Calculated properties

formula; space group; system; method; strain energy [meV atom⁻¹]; half-trace of the in-plane stress tensor (compression negative) [GPa]
Li2TlAlSe4; I-4; -3% biaxial strain in the (001) plane, other dimensions held; PBEsol+D3(BJ); 11.52; -2.760